fluorinated β-Ga2O3(010) with 11.6 F/nm², top Ga atom (originally bonded to 3 F and 2 O) carrying 3 I (the surface has 3 F fewer), 1.37 nm^2 surface supercell by r2SCAN+rVV10 (remark: a state may be metastable; the surface is metastable, as it has a lower form) -> Bader charge q of the gallium atom 1.42 e, Q_Bader(ligands, total) -0.84 e, Δz of the Ga atom (positive outward) 1.68 Å, shortest Ga-surface bond distance, d_min 1.88 Å, number of unbroken bonds between the Ga atom and the surface 2
a-GaF3, top Ga atom (originally bonded to 5 F) carrying 1 acac (the surface has 1 F fewer), 1.39 nm^2 surface supercell by r2SCAN+rVV10 (remark: one site of one small amorphous model) -> Bader charge q of the gallium atom 2.16 e, Q_Bader(ligands, total) -0.55 e, Δz of the Ga atom (positive outward) 0.18 Å, shortest Ga-surface bond distance, d_min 1.89 Å, number of unbroken bonds between the Ga atom and the surface 4